| formula | case | theory | remark | In 1s binding energy shift in the initial-state approximation, relative to the In mean in the pristine film [eV] | initial-state In 1s core-level binding energy shift relative to the same atom in the defect-free structure [eV] |
|---|---|---|---|---|---|
| In2O3 in the amorphous state | In atom (bonded to 6 O; 2.60 Å from the defect) at interstitial H (charge +1; as a hydroxyl; nearest metals In at 2.5 Å, In at 2.5 Å, In at 2.6 Å, In at 2.7 Å and In at 2.8 Å) | r2SCAN | not checked against measurements; a learned potential made the glass; without the cell's charged background, about 0.2 eV higher per unit of positive charge; with the core hole its sign may differ | 0.22 | 0.20 |